Simulation summary

intermediate complex in the ligand exchange HfF4 + AlCl3 → HfClF3 + AlCl2F in the gas phase, spin multiplicity 1, containing both the breaking and the forming bonds / ωB97X-D3(BJ) / r(Al–F) for the bond made in the reaction: 1.76 Å / Mayer bond order for the aluminum–fluorine bond established in the course of the reaction: 0.69
amorphous SiO$_{2}$ containing one OH for every six silicon atoms (simulated as Si$_{36}$O$_{75}$H$_{6}$), reaction Si-O + H2O → Si-OH + H-O of one molecule with one Si-O bond, one typical scissile bond of 1.62 Å in the bare host, first coordination shell of the Si to be attacked: 4 O, of the leaving O: 2 Si subtending 131° / r2SCAN+rVV10 (remark: the glass is a bond-switching model) / Bader charge on the attacked Si atom: 3.27 e / q$_{Bader}$(leaving O): -1.63 e
gaseous Nb(NH2), name: amidoniobium / r2SCAN-D4//ωB97X-D3(BJ) (remark: not checked against measurements) / vertical ionization energy: 6.77 eV / adiabatic ionization potential: 6.75 eV / vertical electron affinity: 0.35 eV / EA_adiab: 0.36 eV / vertical detachment energy of the anion: 0.37 eV
rutile TiO2 with 1 Pb for Ti and 1 O vacancy in 12 formula units, lowest arrangement found, stress-free, space group Pm / HSE06 on r2SCAN+rVV10 geometries (remark: not checked against measurements; the rutile cell is partly reconstructed; the rutile cell can't hold a distortion that may lower it) / theoretical band gap: 3.3 eV